First-principles data

## r-BN in R3m, sheet, 5 layers
TPSS results
remark: doubtful
EA: 1.25 eV
measured: BN (cubic, F-43m): electron affinity = -0.3 eV

## orthorhombic GaAl₄Sb₅ (1 0 0) in #44, 4.3 Å film
DFT-PBEsol results
EA: 3.78 eV

## wurtzite GaAs (112̄0) in #186, 6.0 Å film
hybrid DFT (HSE06) results
EA: 4.25 eV
measured: GaAs (F-43m): electron affinity = 4.07 eV (p-type)

## Bi₂Sb₂SeS₃Te₂, sheet
DFT-PBEsol results
EA: 4.85 eV

## orthorhombic LiSi₂N₃ (1 1 0) in #36, 9.1 Å film
PBE+D3 results
EA: 1.83 eV

## GeO2 in C2/m, (001) surface, 6.4 Å film
DFT-PBE results
EA: 5.76 eV

## rhombohedral CdZn₄Se₅ (112̄0) in #160, 8.2 Å film
rev-vdW-DF2 results
EA: 4.27 eV

## Pb₄SeS₃, sheet
DFT (LDA) results
EA: 3.32 eV

## rhombohedral HgZnTe₂ (112̄0) in #160, 6.7 Å film
r²SCAN+D4 results
EA: 3.90 eV

## orthorhombic TiO₂ (0 0 1) in #62, 4.5 Å film
DFT-PBE results
EA: 4.23 eV
measured: TiO2 (phase not stated): electron affinity = 4.1 eV (from conduction band minimum versus vacuum)

## 2H-WSSe in P63mc, sheet, 4 layers
hybrid DFT (HSE06) results
remark: doubtful: the run may have ended in a false, metastable or unconverged electronic or spin state
EA: 4.17 eV

## monoclinic WMoSe₄ in #12, sheet, 2 layers
PBE0@PBE results
EA: 3.21 eV

## rhombohedral TaSiC₂ (112̄0) in #160, 6.4 Å film
DFT-PBE results
EA: 4.04 eV

## tetragonal CdZn₂S₂Se (1 0 0) in #119, 4.0 Å film
DFT-PBEsol results
EA: 3.57 eV

## InGaAlP3 in P3m1, (11-20) surface, 4.0 Å film
HSE06@PBE results
EA: 3.42 eV

## Pb2SSe in P4/nmm, (100) surface, 6.4 Å film
DFT (r2SCAN) results
EA: 3.83 eV